First-principles data

We ran HSE06 (partly with r²SCAN force constants) + T-matrix and Boltzmann transport on Co on Ga's site in wurtzite GaN in P63mc (charge -1, 3 unpaired electrons, no free-carrier scattering, 1e20 defects/cm³, averaged over directions) (remark: the same calculation in r2SCAN missed its lab check on dopants that give free carriers; the defect's scattering is probably a little low; leaves out scattering by the defect's spin or reorientation) and found that its 300 K lattice thermal conductivity with phonon MFPs boundary-limited to 20 nm is 19.8 W/m-K, its 300 K lattice thermal conductivity with phonon MFPs boundary-limited to 100 nm is 52.4 W/m-K and its 300 K lattice thermal conductivity with phonon MFPs boundary-limited to 1000 nm is 116 W/m-K.
We ran r²SCAN + T-matrix and Boltzmann transport on P substituting for O in cubic MgO in No. 225 (charge -1, no free-carrier scattering, 1e20 defects/cm³) (remark: this method missed its lab check on dopants that give free carriers; the defect's scattering is probably a little low) and found that its phonon thermal conductivity at room temperature with defect-induced force-constant changes but no mass difference is 38.1 W/m-K.
We ran HSE06 (partly with r²SCAN force constants) + T-matrix and Boltzmann transport on La substituting for C in 3C-SiC in No. 216 (charge +3, La relaxed off the site, no free-carrier scattering, 1e20 defects/cm³) (remark: the same calculation in r2SCAN missed its lab check on dopants that give free carriers; may not be converged in the phonon mesh; from a small supercell, whose images affect the defect strongly) and found that its lattice thermal conductivity κ_L at room temperature in the mass-only approximation for defect scattering is 187 W/m-K.
When a vacancy on In's site in bixbyite In2O3 in Ia-3 (S6-symmetric In site, charge -3, no free-carrier scattering) is calculated with HSE06 (partly with r²SCAN force constants) + T-matrix and Boltzmann transport (remark: the same calculation in r2SCAN missed its lab check on dopants that give free carriers; the defect's scattering is probably a little low; rough, as it's largely extrapolated to long waves; a lower structure may have been missed; this charge state may not be the stable one), the lattice thermal conductivity at room temperature for a defect concentration of 1 × 10²¹ cm⁻³ is 4.34 W/m-K.
We ran PBEsol (partly with r²SCAN force constants) + T-matrix and Boltzmann transport on Au substituting for Al in 2H-AlN (charge -2, no free-carrier scattering, averaged over directions) (remark: the same calculation in r2SCAN missed its lab check on dopants that give free carriers; the defect's scattering is probably a little low; may not be converged in the phonon mesh; from a small supercell, whose images affect the defect strongly; rough, as an atom is too loosely held to be harmonic) and found that its phononic thermal conductivity at room temperature with 1 × 10¹⁷ defects per cubic centimeter is 311 W/m-K, its phonon heat conductivity for 1 × 10¹⁸ defects per cubic centimetre at room temperature is 299 W/m-K, its phonon thermal conductivity at room temperature and a defect density of 1 × 10¹⁹ cm⁻³ is 246 W/m-K, its lattice thermal conductivity κ_L (300 K, 1e20 defects/cm³) is 110 W/m-K and its lattice thermal conductivity at room temperature for a defect concentration of 1 × 10²¹ cm⁻³ is 23.4 W/m-K.
We ran PBEsol (partly with r²SCAN force constants) + T-matrix and Boltzmann transport on Se on C's site in C in Fd-3m (charge +2, no free-carrier scattering, 1e20 defects/cm³) (remark: the same calculation in r2SCAN missed its lab check on dopants that give free carriers; from a small supercell, whose images affect the defect strongly) and found that its lattice thermal conductivity κ_L at room temperature in the mass-only approximation for defect scattering is 591 W/m-K and its phonon thermal conductivity at room temperature with defect-induced force-constant changes but no mass difference is 1270 W/m-K.
When Co on Al's site in zinc-blende AlAs in F-43m (charge -1, 3 unpaired electrons, no free-carrier scattering, 1e20 defects/cm³) is calculated with r²SCAN + T-matrix and Boltzmann transport (remark: this method missed its lab check on dopants that give free carriers; the defect's scattering is probably a little low; leaves out scattering by the defect's spin or reorientation), the 300 K lattice thermal conductivity with phonon MFPs boundary-limited to 20 nm is 8.25 W/m-K, the 300 K lattice thermal conductivity with phonon MFPs boundary-limited to 100 nm is 20.2 W/m-K and the 300 K lattice thermal conductivity with phonon MFPs boundary-limited to 1000 nm is 41.6 W/m-K.
When S substituting for As in zinc-blende GaAs (charge +1, no free-carrier scattering, 1e20 defects/cm³) is calculated with HSE06 (partly with r²SCAN force constants) + T-matrix and Boltzmann transport (remark: the same calculation in r2SCAN missed its lab check on dopants that give free carriers; the defect's scattering is probably a little low), the 300 K lattice thermal conductivity with phonon MFPs boundary-limited to 20 nm is 6.76 W/m-K, the 300 K lattice thermal conductivity with phonon MFPs boundary-limited to 100 nm is 14.9 W/m-K and the 300 K lattice thermal conductivity with phonon MFPs boundary-limited to 1000 nm is 27.9 W/m-K.
We ran HSE06 (partly with r²SCAN force constants) + T-matrix and Boltzmann transport on interstitial H in monoclinic HfO2 in P21/c (charge +1, no free-carrier scattering, 1e20 defects/cm³, averaged over directions) (remark: the same calculation in r2SCAN missed its lab check on dopants that give free carriers; the defect's scattering is probably a little low; the host's anharmonic force constants fit less well than usual) and found that its 300 K lattice thermal conductivity with phonon MFPs boundary-limited to 20 nm is 5.17 W/m-K, its 300 K lattice thermal conductivity with phonon MFPs boundary-limited to 100 nm is 8.03 W/m-K and its 300 K lattice thermal conductivity with phonon MFPs boundary-limited to 1000 nm is 11.2 W/m-K.
We ran PBEsol (partly with r²SCAN force constants) + T-matrix and Boltzmann transport on interstitial Ni in BN in F-43m (neutral) (remark: the same calculation in r2SCAN missed its lab check; rough, as it's largely extrapolated to long waves; rough, as a distortion around the defect is nearly unstable) and found that its lattice thermal conductivity at room temperature for a defect concentration of 1 × 10²¹ cm⁻³ is 42.4 W/m-K.
We ran PBEsol (partly with r²SCAN force constants) + T-matrix and Boltzmann transport on interstitial F in c-Si (charge -1, no free-carrier scattering, 1e20 defects/cm³) (remark: the same calculation in r2SCAN missed its lab check on dopants that give free carriers) and found that its lattice thermal conductivity κ_L at room temperature with the defect modeled as a massless force-constant perturbation is 97.1 W/m-K.
When Ti substituting for Ga in rhombohedral GaInZnO4 in No. 160 (ordered model, charge +1, no free-carrier scattering, 1e20 defects/cm³, averaged over directions) is calculated with r²SCAN + T-matrix and Boltzmann transport (remark: this method missed its lab check on dopants that give free carriers; the defect's scattering is probably a little low; the real, disordered material conducts heat much less well), the phonon thermal conductivity at room temperature with defect-induced force-constant changes but no mass difference is 24.1 W/m-K.
We ran PBEsol (partly with r²SCAN force constants) + T-matrix and Boltzmann transport on Pd substituting for Al in alpha-Al2O3 in No. 167 (charge +1, no free-carrier scattering, 1e20 defects/cm³, averaged over directions) (remark: the same calculation in r2SCAN missed its lab check on dopants that give free carriers; the defect's scattering is probably a little low) and found that its 300 K lattice thermal conductivity with phonon MFPs boundary-limited to 20 nm is 10.9 W/m-K, its 300 K lattice thermal conductivity with phonon MFPs boundary-limited to 100 nm is 16.9 W/m-K and its 300 K lattice thermal conductivity with phonon MFPs boundary-limited to 1000 nm is 24.3 W/m-K.
We ran r²SCAN + T-matrix and Boltzmann transport on P substituting for Ga in β-Ga2O3 in No. 12 (tetrahedral Ga site, charge +2, no free-carrier scattering, 1e20 defects/cm³, averaged over directions) (remark: this method missed its lab check on dopants that give free carriers; the defect's scattering is probably a little low) and found that its phonon thermal conductivity at room temperature with defect-induced force-constant changes but no mass difference is 15.6 W/m-K.
We ran PBEsol (partly with r²SCAN force constants) + T-matrix and Boltzmann transport on Se on As's site in cubic BAs in F-43m (charge +1, no free-carrier scattering, 1e20 defects/cm³) (remark: the same calculation in r2SCAN missed its lab check on dopants that give free carriers) and found that its 300 K lattice thermal conductivity with phonon MFPs boundary-limited to 20 nm is 23.6 W/m-K, its 300 K lattice thermal conductivity with phonon MFPs boundary-limited to 100 nm is 98.5 W/m-K and its 300 K lattice thermal conductivity with phonon MFPs boundary-limited to 1000 nm is 417 W/m-K.
We ran r²SCAN + T-matrix and Boltzmann transport on P substituting for N in beta-Si3N4 in No. 176 (6h N site, neutral, P relaxed off the site, 1e20 defects/cm³, averaged over directions) (remark: this method missed its lab check; may not be converged in the phonon mesh; this method makes the pure crystal's conductivity far too high) and found that its lattice thermal conductivity κ_L at room temperature in the mass-only approximation for defect scattering is 166 W/m-K and its phonon thermal conductivity at room temperature with defect-induced force-constant changes but no mass difference is 122 W/m-K.
When interstitial Si in zinc-blende BP in F-43m (neutral, 1e20 defects/cm³) is calculated with r²SCAN + T-matrix and Boltzmann transport (remark: this method missed its lab check), the lattice thermal conductivity κ_L at room temperature with the defect modeled as a massless force-constant perturbation is 185 W/m-K.
We ran HSE06 (partly with r²SCAN force constants) + T-matrix and Boltzmann transport on As substituting for Sb in cubic AlSb in No. 216 (neutral, 1e20 defects/cm³) (remark: the same calculation in r2SCAN missed its lab check) and found that its 300 K lattice thermal conductivity with phonon MFPs boundary-limited to 20 nm is 5.51 W/m-K, its 300 K lattice thermal conductivity with phonon MFPs boundary-limited to 100 nm is 13.0 W/m-K and its 300 K lattice thermal conductivity with phonon MFPs boundary-limited to 1000 nm is 26.6 W/m-K.
When S substituting for Ge in zinc-blende GeSi (ordered model, charge +1, 1 unpaired electron, no free-carrier scattering) is calculated with r²SCAN + T-matrix and Boltzmann transport (remark: this method missed its lab check on dopants that give free carriers; leaves out scattering by the defect's spin or reorientation; rough, as its electronic state depends on the k-points; the real, disordered material conducts heat much less well; its structure depends on the supercell's size), the phononic thermal conductivity at room temperature with 1 × 10¹⁷ defects per cubic centimeter is 127 W/m-K, the phonon heat conductivity for 1 × 10¹⁸ defects per cubic centimetre at room temperature is 124 W/m-K, the phonon thermal conductivity at room temperature and a defect density of 1 × 10¹⁹ cm⁻³ is 101 W/m-K, the lattice thermal conductivity κ_L (300 K, 1e20 defects/cm³) is 48.0 W/m-K and the lattice thermal conductivity at room temperature for a defect concentration of 1 × 10²¹ cm⁻³ is 16.1 W/m-K.
We ran r²SCAN + T-matrix and Boltzmann transport on Si on In's site in zinc-blende InAs in F-43m (charge +1, no free-carrier scattering) (remark: this method missed its lab check on dopants that give free carriers; the defect's scattering is probably a little low; the host's gap nearly or wholly closes in this functional) and found that its phononic thermal conductivity at room temperature with 1 × 10¹⁷ defects per cubic centimeter is 24.2 W/m-K, its phonon heat conductivity for 1 × 10¹⁸ defects per cubic centimetre at room temperature is 24.0 W/m-K, its phonon thermal conductivity at room temperature and a defect density of 1 × 10¹⁹ cm⁻³ is 22.9 W/m-K, its lattice thermal conductivity κ_L (300 K, 1e20 defects/cm³) is 17.1 W/m-K and its lattice thermal conductivity at room temperature for a defect concentration of 1 × 10²¹ cm⁻³ is 8.14 W/m-K.
When Sb substituting for P in cubic GaP (neutral, 1e20 defects/cm³) is calculated with PBEsol (partly with r²SCAN force constants) + T-matrix and Boltzmann transport (remark: the same calculation in r2SCAN missed its lab check), the lattice thermal conductivity κ_L at room temperature in the mass-only approximation for defect scattering is 43.3 W/m-K and the phonon thermal conductivity at room temperature with defect-induced force-constant changes but no mass difference is 74.7 W/m-K.
We ran r²SCAN + T-matrix and Boltzmann transport on Li substituting for Zn in wurtzite ZnO in No. 186 (charge -1, no free-carrier scattering, 1e20 defects/cm³, averaged over directions) (remark: this method missed its lab check on dopants that give free carriers; the defect's scattering is probably a little low) and found that its 300 K lattice thermal conductivity with phonon MFPs boundary-limited to 20 nm is 9.61 W/m-K, its 300 K lattice thermal conductivity with phonon MFPs boundary-limited to 100 nm is 18.1 W/m-K and its 300 K lattice thermal conductivity with phonon MFPs boundary-limited to 1000 nm is 29.4 W/m-K.